First-principles data

PBEsol run on ordered LaMo0.5W0.5N3 (No. 146) finished: average volume per atom = 13 A^3/atom
revTPSS run on strontium orthosilicate (No. 139) finished: formation energy = -2.9 eV per atom; vs experiment: Sr2SiO4 (phase not stated): formation enthalpy = -2304.5 kJ/mol (298 K)
rev-vdW-DF2 run on HfOI2 (No. 160), pressure: 1.5 GPa finished: calculated band gap = 1.0 eV
PBEsol run on WCo2Ni (No. 123) finished: wavenumber of the lowest-lying optical phonon at the Brillouin zone centre (negative if imaginary) = 138.5 1/cm